DFT results

## Ir₂Y₅Te₂ (space group Cmce)
r2SCAN+rVV10 results
ΔHf: -1.18 eV/atom

## Cs₂SeS (space group P31m)
r2SCAN results
bulk modulus B: 14 GPa